Calculated properties

crystal; case; functional; remark; result
rutile GeO₂ (P42/mnm) with F at 3.12% of the O positions and a dopant density of 2.2 × 10²¹ /cm³; non-SOC calculation, ordered array of neutral impurities, host at its undoped r2SCAN lattice constants; r²SCAN; not checked against measurements; EF − EC (undoped host with the same number of electrons in jellium) 1.572 eV
GaN (P63mc) with Hf on 2.78% of the Ga sites (1.2×10²¹ cm⁻³); periodic array of neutral dopants, at the undoped r2SCAN lattice, no spin-orbit coupling; HSE06 on r2SCAN geometries; not checked against measurements; Fermi level relative to the conduction band minimum 1.337 eV
α-Ga2O3 (R-3c) with Ce on 6.25% of the Ga sites (2.6×10²¹ cm⁻³); periodic array of neutral dopants, at the undoped r2SCAN lattice, no spin-orbit coupling; LAK on r2SCAN geometries; "not checked against measurements; the band is ill-defined, so it's taken as rigid; dopant states pin the Fermi level, so the carrier count is an estimate"; Fermi level relative to the conduction band minimum 0.187 eV
AlP (F-43m) with Sn on 6.25% of the Al sites (1.5×10²¹ cm⁻³); periodic array of neutral dopants, at the undoped r2SCAN lattice, no spin-orbit coupling; LAK on r2SCAN geometries; not checked against measurements; EF − EC (undoped host with the same number of electrons in jellium) 0.479 eV